First-principles data

Pt_6 on Ru(0001)-(2×2)-O (0.25 ML, hcp sites), most stable structure that is 3D or stands on the surface / r2SCAN+rVV10 (remark: the slab's magnetism may be an artefact) / shortest Pt-Pt distance in the cluster 2.56 Å / min. distance to a surface ruthenium atom 2.54 Å / cluster charge by Bader (QTAIM) partitioning -0.90 e / net spin magnetization of the cluster by Hirshfeld partitioning 0.0 μ_B / adhesion energy from a single-point free-cluster reference at the supported geometry (positive if bound) 14.79 eV
Pt_3 on TiN(111) whose next N layer is fully replaced by NH, most stable structure that is 3D or stands on the surface / r2SCAN+rVV10 (remark: an idealized termination) / shortest Pt-Pt distance in the cluster 2.43 Å / min. distance to a surface nitrogen atom 2.12 Å / cluster charge by Bader (QTAIM) partitioning -0.23 e / net spin magnetization of the cluster by Hirshfeld partitioning 0.0 μ_B / adhesion energy from a single-point free-cluster reference at the supported geometry (positive if bound) 3.01 eV
a 2-atom Pt cluster on bare WC(0001), ending in W, lowest flat-lying form / r2SCAN+rVV10 / shortest Pt-Pt distance in the cluster 2.92 Å / min. distance to a surface tungsten atom 2.55 Å / cluster charge by Bader (QTAIM) partitioning -1.50 e / net spin magnetization of the cluster by Hirshfeld partitioning 0.0 μ_B / adhesion energy from a single-point free-cluster reference at the supported geometry (positive if bound) 11.42 eV
Pt cluster with 6 atoms on W(110), most stable structure that is 3D or stands on the surface / r2SCAN+rVV10 / shortest Pt-Pt distance in the cluster 2.56 Å / min. distance to a surface tungsten atom 2.51 Å / cluster charge by Bader (QTAIM) partitioning -3.73 e / net spin magnetization of the cluster by Hirshfeld partitioning 0.0 μ_B / adhesion energy from a single-point free-cluster reference at the supported geometry (positive if bound) 25.91 eV
Pt cluster with 5 atoms on Al(111), most stable structure that is 3D or stands on the surface / r2SCAN+rVV10 / shortest Pt-Pt distance in the cluster 2.67 Å / min. distance to a surface aluminum atom 2.36 Å / net spin magnetization of the cluster by Hirshfeld partitioning 0.0 μ_B / adhesion energy from a single-point free-cluster reference at the supported geometry (positive if bound) 17.40 eV
a 3-atom Pt cluster on bare ZrN(100), lowest heaped or upright form / r2SCAN+rVV10 (remark: the program warned about an electronic state) / shortest Pt-Pt distance in the cluster 2.48 Å / min. distance to a surface nitrogen atom 2.04 Å / cluster charge by Bader (QTAIM) partitioning -1.47 e / net spin magnetization of the cluster by Hirshfeld partitioning 0.0 μ_B / adhesion energy from a single-point free-cluster reference at the supported geometry (positive if bound) 9.44 eV
Pt cluster with 3 atoms on Ir(111), most stable structure that is 3D or stands on the surface / r2SCAN+rVV10 / shortest Pt-Pt distance in the cluster 2.45 Å / min. distance to a surface iridium atom 2.49 Å / cluster charge by Bader (QTAIM) partitioning -0.31 e / net spin magnetization of the cluster by Hirshfeld partitioning 0.0 μ_B / adhesion energy from a single-point free-cluster reference at the supported geometry (positive if bound) 8.75 eV
Pt_2 adsorbed on pristine β-Si₃N₄(0001), most stable structure that is 3D or stands on the surface / r2SCAN+rVV10 (remark: the surface is metastable, as it has a lower form) / shortest Pt-Pt distance in the cluster 2.34 Å / min. distance to a surface nitrogen atom 2.03 Å / cluster charge by Bader (QTAIM) partitioning -0.22 e / net spin magnetization of the cluster by Hirshfeld partitioning 1.8 μ_B / adhesion energy from a single-point free-cluster reference at the supported geometry (positive if bound) 4.20 eV